crystal & case & functional & remark & result \\
\hline
gas-phase dissociative electron attachment e⁻ + ZnEtPh → ZnEt + Ph⁻ & - & B2GP-PLYP-D3(BJ)//ωB97X-D3(BJ) & not checked against measurements & reaction threshold energy from thermochemistry at 0 K 2.45 eV \\
an antiparallel bilayer of boron phosphide on MoS2 in AbA Cb stacking & sites lettered from the bottom, anions in capitals, strained to a common lattice & optB86b-vdW & not checked against measurements; sensitive to the choice of valence shells & energy relative to AbA Ba stacking -28.34 meV per unit cell; vdW gap d_vdW (atomic plane to atomic plane) 3.263 Å \\